Q: What does r2SCAN give for the dilute limit of Te doping in V₂B₃ [Cmcm] (remark: it replaces V; with a chemical potential of -1.53 eV for the replaced atom)?
A: The ΔH_sol (elemental solute reference) is 7.18 eV.

Task: estimate the r2SCAN result for the dilute limit of Cr doping in PrPdZn [P-62m] (remark: it replaces Zn; with a chemical potential of -0.44 eV for the replaced atom).
Answer: ΔH_sol (elemental solute reference) 0.66 eV

Task: estimate the r2SCAN result for the dilute limit of Pt doping in copper [Fm-3m] (remark: it replaces Cu).
Answer: ΔH_sol (elemental solute reference) -0.61 eV, enthalpy of solution at saturation 0.09 eV, solute relaxation volume 4.8 Å³ per solute atom and strongest solute–vacancy binding energy among neighboring sites 0.01 eV

Q: What does r2SCAN give for a dilute Ni solute in MnP-type PdGe [Pnma] (remark: it replaces Pd; with a chemical potential of -0.84 eV for the replaced atom)?
A: The ΔH_sol (elemental solute reference) is -0.33 eV.

Q: What does r2SCAN give for the dilute B_{Ge} defect in CaZnGe [P6₃/mmc] (remark: with a chemical potential of -1.14 eV for the replaced atom)?
A: The ΔH_sol (elemental solute reference) is 0.82 eV.

Task: estimate the r2SCAN result for the dilute B_{Si} defect in Zr₂TaRu₅Si₂ [P4/mbm] (remark: with a chemical potential of -1.73 eV for the replaced atom).
Answer: ΔH_sol (elemental solute reference) -1.51 eV

Q: What does r2SCAN give for a dilute Al solute in LaNiBN [P4/nmm] (remark: it replaces B; with a chemical potential of -0.64 eV for the replaced atom)?
A: The ΔH_sol (elemental solute reference) is 0.12 eV.

Q: What does r2SCAN+rVV10 give for the dilute limit of Nb doping in rhombohedral antimony [R-3m] (remark: it replaces Sb)?
A: The ΔH_sol (elemental solute reference) is 1.54 eV, the enthalpy of solution at saturation is 2.57 eV, the solute relaxation volume is -16.0 Å³ per solute atom and the magnetic moment of the solute atom is 1.7 μ_B.

Q: What does r2SCAN give for the dilute limit of Sn doping in Chevrel-phase Mo₃S₄ (remark: it replaces S; with a chemical potential of -1.47 eV for the replaced atom)?
A: The ΔH_sol (elemental solute reference) is 0.77 eV.

Task: estimate the r2SCAN result for the dilute limit of Si doping in L10 iron palladium (remark: it replaces Fe; with a chemical potential of -0.02 eV for the replaced atom).
Answer: ΔH_sol (elemental solute reference) -1.02 eV

Q: What does r2SCAN give for the dilute limit of Si doping in Sc₃Mg₂In [P-3m1] (remark: it replaces Mg; with a chemical potential of -0.01 eV for the replaced atom)?
A: The ΔH_sol (elemental solute reference) is -1.26 eV.

Task: estimate the r2SCAN result for a dilute V solute in L10 MnIr [P4/mmm] (remark: it replaces Mn; with a chemical potential of -0.91 eV for the replaced atom).
Answer: ΔH_sol (elemental solute reference) -1.10 eV

Q: What does r2SCAN give for the dilute limit of As doping in NiPdSi₂ [P2₁/m] (remark: it replaces Si; with a chemical potential of -0.09 eV for the replaced atom)?
A: The ΔH_sol (elemental solute reference) is 0.49 eV.

Q: What does r2SCAN give for the dilute limit of Te doping in ScHf₄N₅ [I4/m] (remark: it replaces N; with a chemical potential of -3.46 eV for the replaced atom)?
A: The ΔH_sol (elemental solute reference) is 6.04 eV.

Q: What does r2SCAN give for the dilute limit of Sc doping in MnP-type nickel monosilicide (remark: it replaces Si; with a chemical potential of -0.31 eV for the replaced atom)?
A: The ΔH_sol (elemental solute reference) is -0.20 eV.

Q: What does r2SCAN give for the dilute limit of Ga doping in Ru₅Si₃ [Pbam] (remark: it replaces Si; with a chemical potential of -1.32 eV for the replaced atom)?
A: The ΔH_sol (elemental solute reference) is -0.37 eV.

Task: estimate the r2SCAN result for the dilute limit of Hf doping in lanthanum aluminum germanide [I4₁md] (remark: it replaces La; with a chemical potential of -2.07 eV for the replaced atom).
Answer: ΔH_sol (elemental solute reference) 0.54 eV

Q: What does r2SCAN give for the dilute limit of Fe doping in SrAl₄ [I4/mmm] (remark: it replaces Al; with a chemical potential of -0.2 eV for the replaced atom)?
A: The ΔH_sol (elemental solute reference) is 0.28 eV.

Task: estimate the r2SCAN result for the dilute limit of Si doping in C15 TaCo₂ (remark: it replaces Co; with a chemical potential of 0.0 eV for the replaced atom).
Answer: ΔH_sol (elemental solute reference) -1.49 eV

Q: What does r2SCAN give for the dilute limit of Ta doping in epsilon-Ag₃Sn [Pmmn] (remark: it replaces Ag; with a chemical potential of 0.0 eV for the replaced atom)?
A: The ΔH_sol (elemental solute reference) is 1.47 eV.

Q: What does r2SCAN give for the dilute limit of Au doping in Ta₃B₂ [P4/mbm] (remark: it replaces Ta; with a chemical potential of -0.17 eV for the replaced atom)?
A: The ΔH_sol (elemental solute reference) is 1.70 eV.

Task: estimate the r2SCAN result for a dilute V solute in L12 FeNi3 [Pm-3m] (remark: it replaces Fe; with a chemical potential of -0.51 eV for the replaced atom).
Answer: ΔH_sol (elemental solute reference) -0.49 eV

Task: estimate the r2SCAN result for the dilute limit of Nb doping in cubic titanium trialuminide (remark: it replaces Ti; with a chemical potential of -1.63 eV for the replaced atom).
Answer: ΔH_sol (elemental solute reference) -1.24 eV

Q: What does r2SCAN give for the dilute limit of Nb doping in L21 ScPd₂Ga (remark: it replaces Sc; with a chemical potential of -1.38 eV for the replaced atom)?
A: The ΔH_sol (elemental solute reference) is 0.51 eV.